First-principles data

At the PET-MAD-S 1.6 (machine-learned potential) level, Li<sub>2</sub>TlGaSe<sub>4</sub> in I-42m, tetragonal shows a G<sub>VRH</sub> of 17.87 GPa, an isotropic Young's modulus in the Voigt–Reuss–Hill (VRH) scheme of 46.19 GPa, an elastic tensor component C<sub>11</sub> of 55.52 GPa, an elastic tensor component C<sub>12</sub> of 36.04 GPa, an elastic tensor component C<sub>13</sub> of 26.52 GPa and an elastic tensor component C<sub>33</sub> of 48.09 GPa. At the r2SCAN+SOC level, Pd<sub>6</sub>AuCu in P4/mmm, tetragonal (under uniaxial strain of -2.4% in the [001] direction) (remark: doubtful) shows a density of electronic states g(E) within roughly 0.2 eV on either side of the Fermi level of 1.016 states/eV per atom. According to SevenNet-0 (machine-learned potential), CaCoRuGe<sub>2</sub> in C2, monoclinic has a ΔE<sub>f</sub> of -0.51 eV atom⁻¹. According to r2SCAN+D3(BJ), MnFeSe<sub>2</sub> in P-4m2, tetragonal ([001] axis strained by +3%, remaining dimensions unchanged) has a density of electronic states g(E) within roughly 0.2 eV on either side of the Fermi level of 0.485 states/eV per atom, a Fermi-surface average of v<sub>F</sub> of 3.470 10⁵ m/s, a spin polarization near the Fermi level of -2.32 %, a largest local magnetic moment (spin contribution) of 2.807 μB, an E<sub>strain</sub> of 2.100 meV atom⁻¹ and an applied uniaxial stress (σ > 0 for tension) of 1.150 GPa. According to HSE, Au<sub>2</sub>CdGeS<sub>4</sub> in Pmn2<sub>1</sub>, orthorhombic ((100) in-plane biaxial strain of +1.6%, no out-of-plane cell relaxation) has a theoretical energy band gap of 2.08 eV. According to r²SCAN, In<sub>3</sub>CuO in P4/mbm, tetragonal (at the lattice parameters of Sc<sub>3</sub>CuO) has a spectral reflectance at 589 nm of 63.91 %, a refractive index n (λ = 589 nm) of 2.384, an optical extinction coefficient at a wavelength of 589 nm of 3.869, a refractive index n (λ = 193 nm) of 0.890 and an optical extinction coefficient at a wavelength of 193 nm of 1.781. According to GGA-PBEsol, Ti<sub>2</sub>GaC MAX phase in P6<sub>3</sub>/mmc, hexagonal has a theoretical energy band gap of 0.00 eV. At the GGA-PBEsol level, Y<sub>3</sub>Cd<sub>4</sub>Al<sub>2</sub> in C2/m, monoclinic shows an average volume per atom of 22.5 A^3/atom. At the LAK level, ruthenium tetroxide in C2/c, monoclinic (at 1.5 GPa) shows an E<sub>onset</sub> (α = 10 μm⁻¹) of 2.999 eV, a spectral reflectance at 589 nm of 20.99 %, a refractive index n (λ = 589 nm) of 2.691, an optical extinction coefficient at a wavelength of 589 nm of 0.000, a refractive index n (λ = 193 nm) of 1.905 and an optical extinction coefficient at a wavelength of 193 nm of 1.499. According to MS-B86bl, HfNb<sub>9</sub> in P4/mmm, tetragonal has a density of electronic states g(E) within roughly 0.2 eV on either side of the Fermi level of 1.562 states/eV per atom. According to evGW0@r2SCAN, GaAl<sub>4</sub>BP<sub>6</sub> in Cm, monoclinic (under uniaxial strain of +1% in the [010] direction) has a theoretical E<sub>g</sub> (direct) of 2.088 eV. At the HSE level, P<sub>2</sub>WO<sub>6</sub> in C2/m, monoclinic shows a theoretical energy band gap of 2.39 eV. At the DD-RSH-CAM level, C<sub>6</sub>H<sub>11</sub>AuCl<sub>2</sub>S<sub>3</sub> in P2<sub>1</sub>2<sub>1</sub>2<sub>1</sub>, orthorhombic shows a theoretical E<sub>g</sub> (direct) of 6.374 eV. According to WC, NbMoC<sub>2</sub> in P-6m2, hexagonal has a density of electronic states g(E) within roughly 0.2 eV on either side of the Fermi level of 0.527 states/eV per atom and a Fermi-surface average of v<sub>F</sub> of 3.497 10⁵ m/s. According to r²SCAN, HfRuRhIn in F-43m, cubic has an average volume per atom of 16.5 A^3/atom. At the GW (G0W0 from PBE) level, Ca<sub>3</sub>Ga<sub>2</sub>O<sub>6</sub> in I4/mmm, tetragonal (under uniaxial strain of -1% in the [100] direction) shows a spectral reflectance at 589 nm of 9.421 %, a refractive index n (λ = 589 nm) of 1.886, an optical extinction coefficient at a wavelength of 589 nm of 0.000, a refractive index n (λ = 193 nm) of 2.185 and an optical extinction coefficient at a wavelength of 193 nm of 0.236.